compound, system, functional, remark, result
Si(001)-(2×1) with spectator H adatoms and a single Ge atom buried directly below the reaction site, "reaction Si2H6(g) → SiH3* + SiH3* (dissociative adsorption) at the two atoms of one dimer (bare Si and bare Si), A = 2.36 nm² per surface cell", rev-vdW-DF2//r2SCAN+rVV10, r2SCAN+rVV10 missed its lab check on barriers, "ΔE‡ (from the adsorbed state) 0.42 eV; saddle-point energy relative to the separated reactants 0.00 eV; reverse barrier height E_b,rev 2.48 eV; maximum uphill energy along the reaction pathway, from any state to any later one 0.42 eV"
otherwise hydrogen-covered silicon (001)-(2×1) surface with SB steps in the rebonded configuration, "reaction Si2Cl6(g) → Si2Cl5* + Cl* (dissociative adsorption) at two neighbouring rebonded atoms at a step's foot (bare Si and bare Si), A = 4.73 nm² per surface cell", HSE06-D3(BJ)//r2SCAN+rVV10, r2SCAN+rVV10 missed its lab check on barriers; a higher saddle may lie on the way; the saddle covers only part of the step, "ΔE‡ (from the adsorbed state) 0.77 eV; saddle-point energy relative to the separated reactants -0.89 eV; reverse barrier height E_b,rev 2.32 eV; maximum uphill energy along the reaction pathway, from any state to any later one 0.77 eV"
(101) surface of α-cristobalite SiO2 at a coverage of 4.9 OCH3 nm⁻², "reaction aniline → NHPh* + H* (by N-H scission, opening one of the surface's Si-O bonds), A = 1.63 nm² per cell", ωB97M-V//r2SCAN+rVV10, r2SCAN+rVV10 missed its lab check on barriers, barrier height measured from the adsorbed state 2.17 eV; E_TS − E(separated reactants) 1.53 eV
a-Si3N4 surface model with 4.3 NH2 sites and 4.3 NH sites per nm², "etch step (*N)2SiF2 + HCl(g) → (*N)SiClF2 + *NH (HCl breaking the Si-N back bond; once the site has reacted with 1 HF), fourfold-coordinated Si, initially 1.59/1.61 Å from its F neighbors and 1.73/1.75 Å from its N neighbors, 1.73 Å bond dissociates, 1.16 nm² simulation cell", HSE06-D3(BJ)//r2SCAN+rVV10, "r2SCAN+rVV10 missed its lab check on barriers; its edge-sharing tetrahedra may be unusually reactive; one patch of a glass that a learned potential made; one site of one small amorphous model; the surface is metastable, as it has a lower form", barrier height ΔE‡ above the adsorbed pre-reaction complex 1.31 eV; relative TS energy (separated reactants = 0) 0.91 eV; back-reaction barrier 0.30 eV; largest energy rise from any state to a later one on the reaction profile (overall barrier) 1.31 eV
a-HfO2 with a surface OH coverage of 6.7 per nm², "reaction O-H* + Ru(tmm)(CO)3 → O-Ru(CO)3(tmm·H)* (Ru(tmm)(CO)3 = tricarbonyl(trimethylenemethane)ruthenium), A = 1.19 nm² per cell", HSE06-D3(BJ)//r2SCAN+rVV10, r2SCAN+rVV10 missed its lab check on barriers; one patch of a glass that a learned potential made, barrier height measured from the adsorbed state 1.46 eV; E_TS − E(separated reactants) 0.39 eV